Simulation summary

Crystal	Symmetry	System	measured	Functional	Remark	Calculated smallest valence-to-conduction band gap at the same k-point [eV]
AlTaO₄ (aluminum tantalate)	C2/m, no. 12	(100)-oriented surface, 17.4 Å slab	-	DFT (LDA)	-	3.763
PbHfS₃	Pnma, no. 62	-	-	DFT-HSE06	-	2.311
As2Se3	R-3m	sheet, 1 layer	bulk As2Se3 (phase not stated): smallest direct gap = 2.2 eV (single crystal, optical absorption and photoconduction)	LDA (VWN)	doubtful: the k-points may have missed a band edge, or a crossing of bands	1.080
ordered WSe₀.₅Te₁.₅	C2/m, no. 12	-	-	HSE06@PBE	-	1.460
(112̄0)-oriented ordered ZnSe₀.₅Te₀.₅ surface	R3m, no. 160	6.2 Å slab	bulk ZnSe0.5Te0.5 (alloy, F-43m): band gap = 2.3 eV	HSE06@PBE	-	2.648
(010)-oriented Al₆As₄SbP surface	Cm, no. 8	12.3 Å slab	-	HSE06@PBE	-	1.940
(112̄0)-oriented SbPbAsO₆ surface	P312, no. 149	5.2 Å slab	-	DFT-PBEsol	-	3.026
(112̄0)-oriented Si₂CGe surface	P3m1, no. 156	3.4 Å slab	-	DFT-PBE	-	0.585
chalcopyrite zinc germanium phosphide	I4̄2d, no. 122	-	smallest direct gap = 2.34 eV (300 K, reflectance spectra)	DFT-HSE06	-	2.122
NaBiTe2	R-3m	(11-20) surface, 9.0 Å film	-	HSE06@PBE	-	1.780
(110)-oriented ordered Sc₀.₅Al₀.₅N surface	P4/mmm, no. 123	8.6 Å slab	-	DFT-HSE06	-	2.515
(112̄0)-oriented Ba₂PCl surface	R3̄m, no. 166	6.8 Å slab	-	HSE06@PBE	-	1.291